At the r2SCAN level, LiBC4As4 in P-43m shows a ΔE_f of 1.00 eV per atom. According to PET-OMAD-S (machine-learned potential), BiInHgSe in R3m has a ΔE_f of -0.08 eV per atom. At the vdW-DF level, Mo2HfO8 in P-3m1 (remark: doubtful: it relaxed to a cell whose proportions differ from the given one's by over 8%) shows a ΔE_f of -2.70 eV per atom. At the PET-OMAD-S (machine-learned potential) level, Pt10WMo in C2/m shows a ΔE_f of -0.23 eV per atom. At the HSE06 level, Hf2CP in P6_3/mmc shows a ΔE_f of -1.23 eV per atom. At the PBEsol level, SnMg8Ge3 in Pm-3m shows a ΔE_f of -0.26 eV per atom. At the MACE-MPA-0 (machine-learned potential) level, SrSe4 in Cmmm shows a ΔE_f of -0.71 eV per atom. At the MACE-MPA-0 (machine-learned potential) level, TaLuO4 in P2/c shows a ΔE_f of -3.47 eV per atom. At the MACE-MPA-0 (machine-learned potential) level, Al6InP7 in Imm2 shows a ΔE_f of -0.57 eV per atom. According to r2SCAN, AgRhS2 in R-3m has a ΔE_f of -0.47 eV per atom. At the r2SCAN level, InCdWF6 in P312 (remark: doubtful: the cells may be in different spin or electronic states, so their differences needn't come from the stated change) shows a ΔE_f of -2.08 eV per atom. According to SevenNet-l3i5 (machine-learned potential), GdTeSe2O in P4/nmm has a ΔE_f of -1.51 eV per atom.